Simulation summary

According to r2SCAN+rVV10, AuSbTe [C2/c] has a calculated direct band gap of 0.52 eV and a calculated fundamental gap including spin–orbit effects of 0.19 eV.